With r2SCAN, we obtain for Hf2N2S (space group P63/mmc) a VB1–VB2 splitting of 0.76 eV.

With r2SCAN+rVV10, we obtain for Cs2PrBiS4 (space group P2/m, no. 10) a VB1–VB2 splitting of 0.65 eV.

Calculations on KEr2Cu3Se5 (space group Cmcm, no. 63) with r2SCAN yield a VB1–VB2 splitting of 0.07 eV.

With r2SCAN, we obtain for SnGe2O4 (space group P4_2/mbc, no. 135) a VB1–VB2 splitting of 0.00 eV.

With r2SCAN, we obtain for Na2AcTcN4 (space group Pmn2_1, no. 31) a VB1–VB2 splitting of 0.00 eV.

Calculations on Cs2KPaSe4 (space group P2/m, no. 10) with r2SCAN+rVV10 yield a VB1–VB2 splitting of 0.26 eV.

With r2SCAN+rVV10, we obtain for H10B2N2 (hydrazine bisborane) (space group Pc, no. 7) a VB1–VB2 splitting of 0.08 eV.

Calculations on Cs2TlCd2F7 (space group I4/mmm, no. 139) with r2SCAN yield a VB1–VB2 splitting of 0.00 eV.

With r2SCAN, we obtain for YCuTeS (space group P2_1/c, no. 14) a VB1–VB2 splitting of 0.05 eV.

Calculations on C13H13AgN2O2S (space group P-1, no. 2) with r2SCAN+rVV10 yield a VB1–VB2 splitting of 0.61 eV.

Calculations on C14H11NO2 (space group P-1, no. 2) with r2SCAN+rVV10 yield a VB1–VB2 splitting of 0.01 eV.

Calculations on RhPTe (space group Pca2_1, no. 29) with r2SCAN yield a VB1–VB2 splitting of 0.20 eV.

With r2SCAN+rVV10, we obtain for Cs2Cu2TiSe4 (space group P4_2/mcm, no. 132) a VB1–VB2 splitting of 0.00 eV.

With r2SCAN+rVV10, we obtain for Cs3NdBi2Te6 (space group C2/m) a VB1–VB2 splitting of 0.00 eV.

With r2SCAN, we obtain for Ag2Bi2O2SeS (space group P4mm) a VB1–VB2 splitting of 0.60 eV.

Calculations on Ra3ZnGe2O8 (space group P-3m1, no. 164) with r2SCAN yield a VB1–VB2 splitting of 0.00 eV.

Calculations on NaAcFeH6 (space group P3m1, no. 156) with r2SCAN yield a VB1–VB2 splitting of 0.29 eV.

With r2SCAN, we obtain for Cd2PdO4 (space group Pbam, no. 55) a VB1–VB2 splitting of 0.37 eV.

With r2SCAN+rVV10, we obtain for Tl2ZrI5Cl (space group I4mm, no. 107) a VB1–VB2 splitting of 0.00 eV.

With r2SCAN+rVV10, we obtain for CaYAgTe3 (space group Cmcm) a VB1–VB2 splitting of 0.01 eV.

Calculations on K3Al2Bi3 (space group Cmcm, no. 63) with r2SCAN+rVV10 yield a VB1–VB2 splitting of 0.26 eV.

Calculations on SrTiO3 (strontium titanate) (space group R-3c, no. 167) with r2SCAN yield a VB1–VB2 splitting of 0.00 eV.

Calculations on In4Sn3O12 (space group P1, no. 1) with r2SCAN yield a VB1–VB2 splitting of 0.01 eV.

With r2SCAN, we obtain for Tl4Ba3O9 (space group R3, no. 146) a VB1–VB2 splitting of 0.00 eV.

With r2SCAN+rVV10, we obtain for BiAsSe3 (space group P2_1/m, no. 11) a VB1–VB2 splitting of 0.53 eV.

Calculations on Cs3NaAg2H6 (space group P-3m1) with r2SCAN yield a VB1–VB2 splitting of 0.18 eV.

Calculations on Mg2UTeO8 (space group Cmmm, no. 65) with r2SCAN yield a VB1–VB2 splitting of 0.36 eV.

With r2SCAN+rVV10, we obtain for Cs2HgSe2 (space group Pbam, no. 55) a VB1–VB2 splitting of 0.00 eV.

With r2SCAN+rVV10, we obtain for CsKSnSeS2 (space group C2/m, no. 12) a VB1–VB2 splitting of 0.05 eV.

With r2SCAN+rVV10, we obtain for Cs2AuICl6 (space group I4/mmm, no. 139) a VB1–VB2 splitting of 1.40 eV.

Calculations on Na3LiTl4Br8 (space group R-3m, no. 166) with r2SCAN+rVV10 yield a VB1–VB2 splitting of 0.47 eV.

With r2SCAN, we obtain for CsNa2TlF6 (space group R3, no. 146) a VB1–VB2 splitting of 0.00 eV.